Computed values

- SrO3 [Aea2], (010) surface, 12.9 Å film: sX-LDA CBM depth below vacuum 1.32 eV
- Rb<sub>2</sub>TeCl<sub>2</sub>Br<sub>4</sub> [I4/m], (101) slab, t<sub>film</sub> = 12.2 Å: DFT (r2SCAN) CBM depth below vacuum 3.78 eV